A nearest-neighbor Nb_{Hf}–Ba_{Hf} pair in monoclinic HfO2 (charge -2, spin 1/2, about C1 symmetry, nucleus: O with 1 Nb at 1.92 Å, 1 Hf at 1.98 Å and 1 Ba at 2.37 Å, 1.92 Å from the atom with the most spin) was studied in PBEsol on HSE06 geometries, where its isotropic ¹⁷O hyperfine coupling a equals 1.69 MHz, its axial ¹⁷O hyperfine coupling b (A∥ = a + 2b) equals -1.31 MHz, its quadrupole coupling eQVzz/h of ¹⁷O equals 2.47 MHz and its net spin on the atom (in its Voronoi cell) equals 0.008 electrons.